First-principles data

Compound; System; Theory; Remark; Energy difference between the substitutional Cu–vacancy pair on Ru sites and the most stable state of Cu there [eV]
Cu diffusion along the coincidence interface of Ru(0001) with N-terminated WC-type TaN(0001); surface cell ratio 16:13, misorientation 13.9°, ε1 = 2.2% and ε2 = 2.2% in TaN; DFT-r2SCAN; "this method missed its lab check; an idealized interface; not relaxed in its magnetic state"; 0.52